{"formula": "Na₂MgZrTe₄", "sg": "P2/m", "xc": "r²SCAN+D3(BJ)", "remark": "doubtful", "electron band mass [m_0]": 0.33}
{"formula": "CuAg₂Sn", "sg": "C2/m", "xc": "SOGGA", "cell volume per atom [Å^3/atom]": 16.6}
{"formula": "Rb2GeSeTe", "sg": "P21/m", "xc": "GGA-PBEsol", "compression modulus [GPa]": 14}
{"formula": "CuZnScSe₃", "sg": "Cm", "xc": "HISS", "remark": "doubtful", "electron band mass [m_0]": 0.35}
{"formula": "CdAlGaSe₃Te", "sg": "P1", "xc": "BEEF-vdW", "formation energy from the elements [eV per atom]": -0.64}
{"formula": "WPtCuZn", "sg": "F4̄3m", "xc": "HSE06 hybrid DFT", "remark": "without LO-TO splitting", "ω_max(Γ) [1/cm]": 184}
{"formula": "Ca₂IrCuN₂", "sg": "Pmmm", "xc": "GGA-PBEsol", "density of states N(E) averaged over approximately EF ± 0.2 eV [states/eV per atom]": 0.339, "Hill shear modulus [GPa]": 57.06, "Young's modulus E in the Hill approximation [GPa]": 147.1, "Poisson's ratio (Voigt–Reuss–Hill average)": 0.289, "aggregate compressional wave velocity VP [km s⁻¹]": 5.452, "isotropic aggregate VS [km s⁻¹]": 2.971}
{"formula": "LaLu4AgS8", "sg": "R3m", "xc": "WC", "remark": "doubtful: it includes the strain energy of another functional's geometry", "formation energy from the elements [eV per atom]": -1.80}
{"formula": "Sn₃STe₅", "sg": "P3m1", "xc": "BEEF-vdW", "formation energy from the elements [eV per atom]": -0.10}
{"formula": "Nb₂Ru", "sg": "P3̄m1", "xc": "SCAN+rVV10", "density of states N(E) averaged over approximately EF ± 0.2 eV [states/eV per atom]": 0.407}
{"formula": "AgZn₂AlSe₄", "sg": "I4̄2m", "xc": "HSE06 hybrid DFT", "calculated band gap Eg [eV]": 2.22}
{"formula": "Ta₄V₂C₃", "sg": "P3m1", "xc": "GGA-PBEsol", "calculated band gap Eg [eV]": 0.00}
{"formula": "CsK₂InCl₆", "sg": "R3", "case": "+2% biaxial strain in the (0001) plane", "xc": "GGA-PBEsol", "strain energy [meV per atom]": 1.983, "average in-plane stress (tensile positive) [GPa]": 0.465}
{"formula": "Cr₂W", "sg": "Fmmm", "xc": "r2SCAN meta-GGA", "density of states N(E) averaged over approximately EF ± 0.4 eV [states/eV per atom]": 0.621, "frequency of the highest optical mode at Γ in the computed cell [1/cm]": 364.8}
{"formula": "B8 magnesium telluride", "case": "+3% shear strain between [1-100] and [11-20]", "xc": "r²SCAN+D3(BJ)-ATM", "ε(0)": 17.5, "experiment": "unstrained MgTe (β, wurtzite, P63mc): static permittivity 6.1"}
{"formula": "Ti₂GaAl₃", "sg": "Cmmm", "xc": "PBEsol+DMFT", "largest persistent d-electron local moment in the paramagnet [μB]": 0.141, "maximum short-time (τ = 0) d-shell moment [μB]": 1.645, "ratio of the quasiparticle effective mass to the band mass": 1.155}
{"formula": "BaSrCdAs2", "sg": "Cmc21", "xc": "HSE06 hybrid DFT", "lattice parameter a [Å]": 4.545, "b [Å]": 17.63, "lattice constant c [Å]": 7.652, "density [g cm⁻³]": 5.278, "mean nearest-neighbour distance [Å]": 2.930, "minimum distance from Sr to its nearest neighbors [Å]": 3.074}
{"formula": "MoVFeAl", "sg": "P4mm", "xc": "SevenNet-0 (machine-learned potential)", "cell volume per atom [Å^3/atom]": 13.8}
{"formula": "wurtzite InSb", "sg": "P63mc", "case": "-1.5% biaxial strain in the (0001) plane", "xc": "r2SCAN meta-GGA", "remark": "doubtful: the gap is so narrow that the bands may be crossed or inverted", "calculated smallest direct gap [eV]": 0.103, "experiment": "unstrained InSb (F-43m): band gap 0.17 eV (298 K, direct)"}
{"formula": "YScAl2N4", "sg": "C2/m", "case": "+4.5% biaxial strain in the (001) plane", "xc": "r2SCAN meta-GGA", "lattice strain Δd/d0 of the (001) planes [%]": -4.191}
{"formula": "BaPb₂S₃", "sg": "P3̄m1", "xc": "PET-OMat-S (machine-learned potential)", "compression modulus [GPa]": 47}
{"formula": "HfZrNiS₄", "sg": "Cm", "xc": "MACE-MPA-0+D3(BJ) (machine-learned potential)", "isotropic aggregate VS [km s⁻¹]": 2.755, "Debye temperature ΘD from the average sound velocity [K]": 346.1}
{"formula": "Ga₄AlNSb₄", "sg": "R3m", "xc": "r2SCAN meta-GGA", "remark": "without LO-TO splitting", "ω_max(Γ) [1/cm]": 594}
{"formula": "Be₄SeS₃", "sg": "Amm2", "xc": "HSE06 hybrid DFT", "cell volume per atom [Å^3/atom]": 15.7}